formula	space group	case	functional	remark	result	measured
N4ScTi5	Fddd	-	GGA-PBEsol	-	D_calc 4.88 g/cc; signed distance to the hull of all other phases (positive above) 11 meV per atom; Fermi-level density of states 0.42 per eV per atom	-
H2KN	P2_1/m	-	HSE06 hybrid DFT	-	computed Eg^dir 3.58 eV	-
F2NbO4Ta	Pmmn	-	r2SCAN+rVV10	-	formation energy per atom -3.17 eV atom⁻¹	-
Al8C21Ti28	P-3	-	DFT-LDA	-	D_calc 4.58 g/cc; signed distance to the hull of all other phases (positive above) 28 meV per atom; Fermi-level density of states 0.27 per eV per atom	-
KBa7Ni9Ru3Zn4GeAs15	Pmm2	-	r2SCAN meta-GGA	-	D_calc 6.47 g/cc; signed distance to the hull of all other phases (positive above) 26 meV per atom; cohesive energy (E_coh) 3.93 eV atom⁻¹; Fermi-level density of states 0.46 per eV per atom	-
Bi2O3	Fd-3m	-	r2SCAN+rVV10	-	shear modulus G 22 GPa; Young modulus 55 GPa	Bi2O3 (β (tetragonal)): Young's modulus = 90 GPa (490 nm film on fused quartz, (021) oriented, nanoindentation)
GaIn2N2Zr4	P3m1	(0001) surface plane, slab: large	r2SCAN meta-GGA	-	energy of adsorption of NH3 (r²SCAN meta-GGA) -0.74 eV	-
NbPt2	Immm	-	r2SCAN+rVV10	-	bulk elastic modulus 274 GPa	-
BFe3Ga	C2/m	(001) surface plane	RPBE	on (001), next to Fe and Ga	RPBE activation energy for N2 dissociation from the gas phase 2.39 eV; RPBE dissociative adsorption energy of N2 (adjacent fragments) 0.50 eV; RPBE energy of the N2 dissociation transition state relative to the gas-phase molecule and clean surface 2.39 eV	-
Ag10Te	I4/mmm	-	r2SCAN+rVV10	-	shear modulus G 25 GPa; Young modulus 69 GPa	-
BNb5Si3	P6_3/mcm	Cu in dilute solid solution	r2SCAN meta-GGA	-	dilute heat of solution of Cu 0.68 eV; solution enthalpy ΔH_sol of Cu at the solid solubility limit 0.93 eV; volume change per Cu solute atom -4.4 Å³; enthalpy of solution at saturation relative to that from the pure element 0.25 eV	-
F5Sb	C2/c	-	r2SCAN+rVV10	-	formation energy per atom -2.43 eV atom⁻¹	-
Cu2HO3SSeY2	R-3m	-	r2SCAN+D4	-	D_calc 5.26 g/cc; signed distance to the hull of all other phases (positive above) 29 meV per atom; Fermi-level density of states 0.23 per eV per atom	-
Cs2LiAlAs2	Ibam	-	G0W0 from r2SCAN	-	computed Eg^QP (G₀W₀) 2.62 eV	-
Ge4Ir3Na4Ru	P-42m	-	r2SCAN meta-GGA	-	bulk elastic modulus 54 GPa	-
Zn3TeSe2	P3m1	-	r2SCAN meta-GGA	-	D_calc 5.41 g/cc; signed distance to the hull of all other phases (positive above) 26 meV per atom; cohesive energy (E_coh) 2.69 eV atom⁻¹	-
Pd5RhTe4	P1	-	r2SCAN meta-GGA	-	shear modulus G 33 GPa; Young modulus 88 GPa	-
OSeZr	P2_13	-	r2SCAN+rVV10	-	bulk elastic modulus 137 GPa	-
ReW	Amm2	(100) surface plane, slab: large	r2SCAN meta-GGA	-	energy of adsorption of H2O (r²SCAN meta-GGA) -1.01 eV; energy of adsorption of NH3 (r²SCAN meta-GGA) -1.33 eV; ΔEad(H2O) − ΔEad(NH3) from DFT with r²SCAN 0.32 eV	-
Au3YZn2	P-3m1	-	r2SCAN meta-GGA	-	volume per atom 18.5 Å³/atom	-
SrLaInSeS3	Pnma	-	r2SCAN+rVV10	-	formation energy per atom -1.84 eV atom⁻¹	-
LaB2C	Pbam	(011) surface	r2SCAN meta-GGA	-	surface formation energy 1.54 J m-2	-
Mo2N4Ta	P6_3/mmc	-	r2SCAN meta-GGA	-	formation energy per atom -0.50 eV atom⁻¹	-
Ru5Sc4W	P4/m	(210) surface plane	r2SCAN meta-GGA	-	surface formation energy 2.36 J m-2	-